{"formula": "the gas-phase dissociative ionization e⁻ + W(CO)4(N2) → W(CO)3(N2)⁺ + CO + 2 e⁻", "xc": "r2SCAN-D4//ωB97X-D3(BJ)", "remark": "not checked against measurements", "thermochemical threshold energy at 0 K [eV]": 10.26}
{"formula": "2H-AlN", "case": "Vac_N, charge 0, spin 1/2, about Cs symmetry, nucleus: Al with 3 N at 1.88 to 1.90 Å, with the most spin", "xc": "HSE", "quadrupole coupling eQVzz/h of ²⁷Al [MHz]": 8.66, "field-gradient asymmetry η": 0.58, "net spin on the atom (in its Voronoi cell) [electrons]": 0.172, "net s spin on the atom (in its PAW sphere) [electrons]": 0.021, "net p spin on the atom (in its PAW sphere) [electrons]": 0.035, "net d spin on the atom (in its PAW sphere) [electrons]": 0.008}
{"formula": "dissociation of HfF2(OH) into HfF(OH) and F in the gas phase", "xc": "ωB97M-V//ωB97X-D3(BJ)", "remark": "not checked against measurements", "bond dissociation energy at 0 K [eV]": 6.55}
{"formula": "the reaction CH2CCHCCH* + O* → CHCCHCCH* + OH* on Mo(321)", "xc": "harmonic transition-state theory on optB88-vdW//rev-vdW-DF2", "remark": "the same calculation in rev-vdW-DF2 missed its lab check on barriers", "log10 of the forward rate constant in s⁻¹ (200 °C, per site at unit coverages)": 1.6, "log10 of the forward rate constant in s⁻¹ (300 °C, per site at unit coverages)": 3.5, "log10 of the forward rate constant in s⁻¹ (400 °C, per site at unit coverages)": 4.9, "log10 of the backward rate constant in s⁻¹ (300 °C, per site at unit coverages)": 6.5}
{"formula": "electron ionization of gaseous FeCl with loss of a neutral chlorine atom to leave Fe⁺ + 2e⁻", "xc": "PBE0-D3(BJ)//ωB97X-D3(BJ)", "remark": "not checked against measurements; a ground state's spin is unsure", "thermochemical threshold energy at 0 K [eV]": 11.35}
{"formula": "gas-phase dissociative electron attachment e⁻ + Nb(OMe)3 → Nb(OMe)2⁻ + OCH3", "xc": "B2GP-PLYP-D3(BJ)//ωB97X-D3(BJ)", "remark": "not checked against measurements; spin-contaminated", "thermochemical threshold energy at 0 K [eV]": 3.81}
{"formula": "gaseous tris(tert-butyl)gallium (Ga(tBu)3)", "case": "C atom (bonded to 3 H and C; one of 9 alike), in the isolated-molecule limit", "xc": "r2SCAN on r2SCAN+rVV10 geometries", "Bader charge of C (ground state) [e]": 0.03, "Bader charge of C (with the core hole, counting its charge) [e]": -1.08, "range of the initial-state C 1s shifts over the like atoms (highest less lowest) [eV]": 0.18}
{"formula": "H-covered Si0.5Ge0.5(100) surface (2×1, 1 H on each dimer atom)", "case": "etch step (*Ge)(*GeH)(*Si)SiH + H2O(g) → (*Ge)(*GeH)SiH(OH) + *SiH (H2O breaking the Si-Si back bond), Si site, nearest neighbors before the step: H 1.49 Å, Si 2.36 Å, Ge 2.40 Å, Ge 2.45 Å, bond broken: 2.36 Å, cell area: 1.22 nm²", "xc": "transition-state theory on HSE06-D3(BJ)//r2SCAN+rVV10 with a ωB97M-V cluster correction", "remark": "r2SCAN+rVV10 missed its lab check on barriers; one random arrangement of the alloy", "log10 of the rate of crossing the barrier in s⁻¹ (from the gas at 1 Torr, per free site, 25 °C)": -21.1, "log10 of the rate of crossing the barrier in s⁻¹ (from the gas at 1 Torr, per free site, 250 °C)": -11.1, "log10 of the rate of crossing the barrier in s⁻¹ (from the gas at 1 Torr, per free site, 600 °C)": -5.6, "log10 of the rate constant of crossing the barrier in s⁻¹ (from the adsorbed state, 25 °C)": -15.6, "log10 of the rate constant of crossing the barrier in s⁻¹ (from the adsorbed state, 250 °C)": -4.2}
{"formula": "BN", "sg": "#216", "case": "diffusion of B-site In via B vacancies, path: the lowest for long-range travel, charge -3", "xc": "r²SCAN", "remark": "a rival form or path lies close; not checked against measurements", "migration volume (positive if pressure raises the barrier) [Å³]": 0.4, "slope of the migration barrier with tensile biaxial strain in the (001) plane (minimum over orientations) [meV/%]": -142, "slope of the migration barrier with tensile biaxial strain in the (001) plane (maximum over orientations) [meV/%]": 186, "slope of the migration barrier with tensile strain under uniaxial stress along [110] (minimum over orientations) [meV/%]": -123, "slope of the migration barrier with tensile strain under uniaxial stress along [110] (maximum over orientations) [meV/%]": 127}
{"formula": "V_O in amorphous In-Ga-O (In:Ga = 2:1 at. ratio)", "case": "electron chemical potential at the CBM, ½O2 as the reservoir", "xc": "HSE", "remark": "a learned potential made the glass; not checked against measurements", "standard deviation over samples of the formation energy at the most stable site (charge +2) [eV]": 0.23, "standard deviation over samples of the formation energy at the most stable site (charge 0) [eV]": 0.28}
{"formula": "gas-phase dissociative electron attachment e⁻ + AlH3(PMe3) → AlH2(PMe3) + H⁻", "xc": "PBE0-D3(BJ)//ωB97X-D3(BJ)", "remark": "not checked against measurements", "thermochemical threshold energy at 0 K [eV]": 2.80}
{"formula": "aqueous conversion of [GaF4(H2O)2]⁻ (octahedral, singlet) to [GaF4]⁻ (tetrahedral, singlet)", "case": "balanced with H2O(l)", "xc": "LC-ωPBE-D3(BJ)/SMD//B3LYP-D4 with no outer waters", "remark": "not checked against measurements", "standard Gibbs energy change at 25 °C [kJ/mol]": -29.0}